First-principles data

wurtzite aluminum nitride, native N interstitial (N_i), charge 0, spin 1/2, about Cs symmetry, nucleus: Al with 4 N at 1.84 to 1.87 Å, 1.84 Å from the atom with the most spin by DD-PBE0 on HSE06 geometries -> e²qQ/h of ²⁷Al 5.51 MHz, net unpaired spin inside the atomic Voronoi polyhedron 0.009 electrons
alpha-Al2O3 (space group R-3c), Zn on Al's site, charge +1, spin 1, about C3 symmetry, nucleus: Al with 6 O at 1.84 to 1.96 Å, 1.9 Å from the atom with the most spin, mean of 3 alike by PBEsol on HSE06 geometries (remark: the sign means little, as η is near 1) -> e²qQ/h of ²⁷Al -2.13 MHz